DFT results

orthorhombic In2MgSr8 (Immm, No. 71) by r2SCAN => mean atomic volume 41.9 Å^3/atom
monoclinic CsC4O2N2H3S (C2/m, No. 12) by r2SCAN => elastic shear modulus 7.2 GPa, Young's modulus E 18.7 GPa, Poisson's ratio σ 0.29, ρ 2.50 g/cm3, bulk modulus 9.8 GPa, elastic anisotropy index Aᵁ 8.1
orthorhombic CdBaRb2As2 (Pmc2_1, No. 26) by r2SCAN+rVV10 => Vzz at the Ba nucleus 7.31 ×10²¹ V/m², η of the EFG at Ba 0.21, modulus of the barium nuclear quadrupole coupling e²Qq/h 41.7 MHz, highest NQR transition frequency for Ba 21.0 MHz, Vzz at the Cd nucleus -5.03 ×10²¹ V/m², η of the EFG at Cd 0.80
orthorhombic Ga3AgMg2 (Fmmm, No. 69) by r2SCAN => average net Bader charge per Mg atom 1.58 e, average net Bader charge per Ag atom -1.11 e, average net Bader charge per Ga atom -0.69 e